monoclinic intermetallic Sr$_{2}$PdIn$_{3}$ (space group Cm) by DFT (r2SCAN) → elastic constant (C11) 63.8 GPa, elastic constant (C12) 31.8 GPa, elastic constant (C13) 31.4 GPa, elastic constant (C22) 90.1 GPa, elastic constant (C23) 35.3 GPa, elastic constant (C33) 69.1 GPa